Simulation summary

According to r²SCAN, YAl3Te4 (space group I422) has an energy of formation of -0.42 eV per atom.